Simulation summary

Crystal	Symmetry	System	Method	Remark	Ionization energy [eV]
AlAsInP (1 0 0) surface	Pmn21, #31	d_slab = 10.2 Å	HSE06@PBE	-	5.74
AsB3NP (0 1 0) surface	Cm, #8	d_slab = 5.9 Å	r2SCAN	-	5.84
F2O6P2Zr	P-3m1, #164	sheet, 3-layer stack	LDA	-	8.24
Hg2S3SeZn2 (0 1 0) surface	Cm, #8	d_slab = 10.0 Å	r2SCAN	-	5.98
monoclinic AlNbO4	C2/m	(110) surface, 7.2 Å film	PBEsol	-	7.17
As2In3Sb (1 1 0) surface	Cmc21, #36	d_slab = 8.6 Å	mTASK	-	5.05
Cl4CsCu2Tl (0 1 0) surface	I222, #23	d_slab = 4.0 Å	vdW-DF2	-	6.01
K2NaIrH6	Fm-3m	(110) surface, 8.5 Å film	MVS	-	4.60
PtS9SeSn4	Cm, #8	sheet, 1L	r²SCAN+D3(BJ)	doubtful	6.78
AsBaFMg (1 0 0) surface	P4/nmm, #129	d_slab = 8.7 Å	r2SCAN	-	3.77
Ca6S5	C2/m	(010) surface, 17.9 Å film	PBEsol	-	2.93
Cu2CrS4	P-42m	sheet, 3 layers	HSE06	-	5.98